Simulation summary

[r²SCAN] Mo(110)/a-Al₂O₃/Mo(110) stack with 6.2 extra O atoms per nm², Al atom (bonded to 4 O at 1.79 to 2.08 Å; 1.9 Å from the defect's centre; 2.9 Å into the amorphous Al2O3 from the electrode's outer plane) at an O vacancy (3.7 Å into the amorphous Al2O3 from the electrode's outer plane) in a stack (remark: one small model of the interface; the stack has a lower, rebuilt form): topological (Bader) charge of Al in the ground state = 2.36 e, electron accumulation on the atom upon its core ionization, counted over bands within approx. 1 eV of the Fermi level = 0.14
[r²SCAN] alpha-Al₂O₃ [No. 167], interstitial Co atom, charge -1: Bader effective charge of an individual Al atom at a distance of 3.2 Å from the defect center = 2.51 e, Bader effective charge of an individual Al atom at a distance of 3.4 Å from the defect center = 2.51 e, Bader effective charge of an individual Al atom at a distance of 4.4 Å from the defect center = 2.50 e
[r2SCAN on r2SCAN+rVV10 geometries] uncovered (111) face of copper, Al atom (in C2H6Al; bonded to 2 C, and to 3 Cu of the surface) of the adsorbed product of the step AlHMe2 → AlMe2* + H*, coverage 1.14 per nm² (remark: the product may have lower forms): Q_Bader of Al (ground state) = 2.02 e, net Bader charge of the core-ionized aluminum atom, core-hole charge included = 1.30 e, screening electrons gained by the adsorbate with the core hole (Bader count, which overstates charge transfer) = 1.38
[r2SCAN on r2SCAN+rVV10 geometries] amorphous SiO₂ surface at a coverage of 4.1 OH per nm², Al atom (in AlBr; bonded to Br, and to 3 O of the surface) of the adsorbed product of the step O-H* + O-AlBr2* → (O)2AlBr* + HBr (earlier: AlBr3 monomer binds at O-H and loses Br as HBr), coverage 0.69 per nm² (remark: one small patch, and a learned potential made the glass; the surface is metastable, as it has a lower form; the product may have lower forms): Q_Bader of Al (ground state) = 2.45 e, net Bader charge of the core-ionized aluminum atom, core-hole charge included = 2.75 e, screening electrons gained by the adsorbate with the core hole (Bader count, which overstates charge transfer) = 0.39
[r²SCAN] wurtzite AlN [No. 186], Sc-O pair (Sc_Al–O_N), charge -1, atom: Al with 1 O at 1.77 Å and 3 N at 1.87 to 1.91 Å, 1.8 Å from the defect: QTAIM atomic charge of Al in the ground state = 2.40 e, change in Al Bader charge relative to the perfect crystal = 0.00 e
[r²SCAN] W [Im-3m], Al on W's site, 108-site supercell: partial charge on aluminum from Bader analysis = 1.58 e, shortest Al-W interatomic distance = 2.77 Å, distance of the aluminum atom from its nominal lattice position = 0.00 Å, number of atoms in the first coordination shell around Al = 8, relaxation volume = -1.7 Å^3, isotropic part of the elastic dipole tensor = -3.5 eV
[r2SCAN on r2SCAN+rVV10 geometries] uncovered (111) face of aluminum, surface Al atom (bonded to 9 Al, and to Ta of the adsorbate; 0.1 Å below the adsorbate-free surface's top heavy atom; one of 2 alike) beside the adsorbed product of the step TaCl5 → TaCl4* + Cl*, coverage 0.91 per nm² (remark: the product may have lower forms): Q_Bader of Al (ground state) = 0.28 e, net Bader charge of the core-ionized aluminum atom, core-hole charge included = -1.50 e
[r2SCAN on r2SCAN+rVV10 geometries] hydroxylated monoclinic HfO₂(1̄11) surface (2.3 terminal OH/nm², 2.3 bridging OH/nm²), Al atom (in C2H6Al; bonded to 2 C, and to 2 O of the surface) of the adsorbed product of the step O-H* + AlMe3 → O-AlMe2* + CH4, coverage 0.76 per nm² (remark: the product may have lower forms): Q_Bader of Al (ground state) = 2.38 e, net Bader charge of the core-ionized aluminum atom, core-hole charge included = 2.61 e, screening electrons gained by the adsorbate with the core hole (Bader count, which overstates charge transfer) = 0.28
[r²SCAN] rutile GeO₂, Si-Al pair (Si_Ge–Al_Ge), charge -1, atom: Al with 6 O at 1.89 to 1.91 Å, part of the defect: QTAIM atomic charge of Al in the ground state = 2.54 e
[r²SCAN] wurtzite GaN [P63mc], Al on Ga's site next to Mg on Ga's site, charge -1, atom: Al with 4 N at 1.85 to 1.91 Å, part of the defect: QTAIM atomic charge of Al in the ground state = 2.41 e
[r2SCAN on r2SCAN+rVV10 geometries] hydroxylated (0001) slab of hexagonal La₂O₃ (OH coverage: 10.0 nm⁻²), Al atom (in CH4AlO; bonded to O and C, and to 2 O of the surface) of the adsorbed product of the step O-AlMe2* + H2O → O-AlMe(OH)* + CH4 (earlier: AlMe3 monomer binds at O-H and loses Me as CH4), coverage 0.83 per nm² (remark: one of several forms of this termination; the surface is metastable, as it has a lower form; the product may have lower forms): Q_Bader of Al (ground state) = 2.41 e
[r²SCAN] rhombohedral perovskite LaAlO₃, vacancy-N pair (V_O–N_O), charge -1: Bader effective charge of an individual Al atom at a distance of 1.4 Å from the defect center = 2.17 e, Bader effective charge of an individual La atom at a distance of 2.2 Å from the defect center = 1.97 e, Bader effective charge of an individual La atom at a distance of 2.3 Å from the defect center = 2.01 e, ⟨q_Bader⟩ over 2 O atoms at 2.4 Å from the defect centre = -1.58 e, Bader effective charge of an individual O atom at a distance of 2.9 Å from the defect center = -1.56 e, Bader effective charge of an individual Al atom at a distance of 2.9 Å from the defect center = 2.50 e